Computed values

monoclinic (P21/c) HfO2, clamped to the polar phase's (111) plane at -1% biaxial strain, in its own lowest orientation by r2SCAN+rVV10 (remark: the monoclinic phase is strongly distorted) → ECN of Hf 6.3, average first-shell bond length of Hf 2.112 angstrom, ECN of O 3.3, average first-shell bond length of O 2.116 angstrom